Al2O3 on Al0.25Ga0.75N(0001), O atom (bonded to 3 Al at 1.71 to 1.87 Å; 2.7 Å from the defect's centre; 5.2 Å into the amorphous Al2O3 from the interface at the Ga face (0001) of Al0.25Ga0.75N) at an O vacancy (charge +1; spin moment 1 μB; 3.2 Å into the amorphous Al2O3 from the interface at the N face (000-1) of Al0.25Ga0.75N) in a stack | PBEsol ΔSCF on HSE06 geometries (remark: atoms' shifts narrowly missed their lab check; one small model of the interface; the glass has partly ordered; the mean of any spin-split line) | core-level shift (CLS) of O 1s from its mean binding energy inside the pristine (defect-free) amorphous Al2O3 0.81 eV
low-density amorphous InGaZnO4 (5.24 g/cm³), O atom (of a hydroxyl; neighbours Ga at 1.95 Å (which has 5 O), In at 2.28 Å (6 O); H at 0.964 Å; 0.96 Å from the defect) at interstitial H (charge -1; as a hydroxyl; nearest metals Ga at 2.4 Å, Zn at 2.8 Å, In at 2.9 Å, Ga at 3.0 Å and Ga at 3.2 Å) | HSE06 ΔSCF on r2SCAN geometries (remark: a learned potential made the glass; it may ionize in a larger cell; metals trap two of the electrons, and in HSE06 such forms are almost never as stable as charge +1; includes a lasting rearrangement of the glass; without the cell's charged background, about 0.2 eV higher per unit of positive charge) | O 1s chemical shift in binding energy, referenced to the average of all O sites in the defect-free film 1.26 eV
amorphous ternary oxide containing indium and zinc in a mole ratio of 1 to 3, O atom (of a hydroxyl; neighbours Zn at 2.01 Å (which has 4 O), Zn at 2.23 Å (4 O), Zn at 2.32 Å (4 O), In at 2.47 Å (6 O); H at 0.989 Å; 0.99 Å from the defect) at an O vacancy holding two H (charge +2; as one H on metal and a hydroxyl; the missing O was bonded to 2 In and 2 Zn; nearest metals Zn at 1.8 Å, Zn at 2.3 Å, In at 2.5 Å, In at 2.6 Å and Zn at 2.8 Å) | HSE06 ΔSCF on r2SCAN geometries (remark: a learned potential made the glass; without the cell's charged background, about 0.2 eV higher per unit of positive charge) | O 1s chemical shift in binding energy, referenced to the average of all O sites in the defect-free film 1.51 eV
amorphous SiO2 with 4.1 OH per nm², O atom (in C3H8ClOSi; bonded to H and Si; donating an H bond to O) of the adsorbed product of the step O-Si(nPr)Cl2* + H2O → O-Si(nPr)Cl(OH)* + HCl (earlier: Si(nPr)Cl3 binds at O-H and loses Cl as HCl), coverage 0.69 per nm² | PBEsol ΔSCF on r2SCAN+rVV10 geometries (remark: not checked against measurements; one small patch, and a learned potential made the glass; the surface is metastable, as it has a lower form; the product may have lower forms) | O 1s core-level shift with respect to O bound to 2 H atoms in gaseous H2O -1.77 eV
bare (110) face of NiAl, O atom (bonded to C and Si, and to Al of the surface; O-C 1.44 Å, O-Si 1.95 Å, O-surface Al 1.85 Å; one of 2 alike) of intact adsorbed Si(OEt)4, surface coverage 1.08 nm⁻² | RPBE ΔSCF on r2SCAN+rVV10 geometries (remark: not checked against measurements; partly dissociated, with a bond stretched by over 18%) | core-level O 1s binding-energy shift (relative to O bonded to C and Si in gaseous Si(OEt)4, after adding the adsorbate-free surface's work function) -1.14 eV
HfO2 (monoclinic, (010) orientation) between TiN(001) electrode layers, O atom (bonded to 3 Hf at 2.04 to 2.15 Å; 3.1 Å from the defect's centre; 4.4 Å into the monoclinic HfO2(010) from the electrode's outer plane) at an O vacancy (4.3 Å into the monoclinic HfO2(010) from the electrode's outer plane) in a stack | LAK ΔSCF on r2SCAN geometries (remark: atoms' shifts narrowly missed their lab check; one small model of the interface; the stack has a lower, rebuilt form; includes a wider rearrangement of the stack) | EB(O 1s, with defect) − EB(O 1s, same atom without defect) 0.69 eV
m-HfO2(010) between two W(110) contacts (5.6 extra O/nm²), O atom (bonded to 3 Hf at 2.06 to 2.15 Å; 4.6 Å into the monoclinic HfO2(010) from the electrode's outer plane) in a stack | PBEsol ΔSCF on r2SCAN geometries (remark: atoms' shifts narrowly missed their lab check; one small model of the interface; the shift's zero is unsure by a few tenths of an eV) | ΔBE(O 1s) vs. the mean in monoclinic HfO2(010) at 3–5.5 Å from the metal -0.26 eV | initial-state O 1s CLS vs. the mean line in m-HfO2(010) 3–5.5 Å from the metal -0.26 eV | final-state component of ΔEB(O 1s) relative to the average over sites 3–5.5 Å from the metal in monoclinic HfO2(010) 0.00 eV
ZrO2/SiO2 on Si(001), O atom (bonded to 4 Zr at 2.12 to 2.35 Å; 4.0 Å into the amorphous ZrO2 from the SiO2/ZrO2 interface nearest the channel's upper face) in a stack | PBEsol ΔSCF on HSE06 geometries (remark: atoms' shifts narrowly missed their lab check; one small model of the interface; a final state kept from drawing electrons into an empty level; includes this model's interface dipole) | O 1s core-level shift relative to the mean binding energy inside the amorphous SiO2 on the channel's top face -1.55 eV | O 1s ΔBE (initial-state part, ref. mean BE inside a-SiO2 on the top side of the channel) -0.10 eV | O 1s CLS, final-state part (ref. mean line inside a-SiO2 on top channel face) -1.45 eV
amorphous 1:3:6 indium-gallium-zinc oxide, O atom (neighbours Zn at 1.90 Å (which has 3 O), Zn at 1.96 Å (4 O), Zn at 1.97 Å (4 O), Zn at 2.00 Å (4 O); 2.68 Å from the defect) at an O vacancy (charge +2; the missing O was bonded to 1 In and 2 Zn; nearest metals In at 2.1 Å, Zn at 2.3 Å, Zn at 3.0 Å, Ga at 3.3 Å and Zn at 3.4 Å) | HSE06 ΔSCF on r2SCAN geometries (remark: not checked against measurements; a learned potential made the glass; without the cell's charged background, about 0.2 eV higher per unit of positive charge) | O 1s chemical shift in binding energy, referenced to the average of all O sites in the defect-free film 0.48 eV
beta-Si3N4 (P63/m), O_N-Ge_Si pair, charge +1, on the N site with 3 Si at 1.73 Å, atom: O with 2 Si at 1.76 to 1.77 Å and 1 Ge at 1.93 Å, part of the defect | HSE06 ΔSCF on r2SCAN geometries (remark: such values missed their lab check) | O 1s core-level binding energy shift relative to substitutional O on the N site in charge state +1 -0.30 eV
amorphous SiO2 on amorphous InGaZnO4 (model 2), O atom (bonded to 1 H at 0.99 Å, 1 Zn at 1.94 Å and 2 In at 2.15 to 2.35 Å; bonded to the added H; 4.8 Å into the amorphous InGaZnO4 from the interface) at Mg on Ga's site with added H (charge 0; 4.3 Å into the amorphous InGaZnO4 from the interface) in a stack | PBEsol ΔSCF on HSE06 geometries (remark: atoms' shifts narrowly missed their lab check; one small model of the interface) | core-level shift (CLS) of O 1s from its mean binding energy inside the pristine (defect-free) amorphous InGaZnO4 1.65 eV | initial-state part of ΔEB(O 1s) w.r.t. the mean EB of interior sites in amorphous InGaZnO4 with the defect absent 1.17 eV | final-state relaxation component of the oxygen 1s photoemission shift from the average line inside the amorphous InGaZnO4 before the defect is introduced 0.48 eV
(110) surface of molybdenum with a 2×1 superstructure of oxygen in threefold hollows at half-monolayer coverage, O atom (bonded to C, and to 2 Mo of the surface) of intact adsorbed EtCOOH, surface coverage 0.89 nm⁻² | r2SCAN ΔSCF on r2SCAN+rVV10 geometries (remark: not checked against measurements) | core-level O 1s binding-energy shift (relative to O bonded to C in gaseous EtCOOH, after adding the adsorbate-free surface's work function) -0.06 eV | initial-state part of the O 1s shift (relative to O bonded to C in gaseous EtCOOH, after adding the adsorbate-free surface's work function) 3.08 eV | final-state (screening) part of the O 1s shift (relative to O bonded to C in gaseous EtCOOH, after adding the adsorbate-free surface's work function) -3.14 eV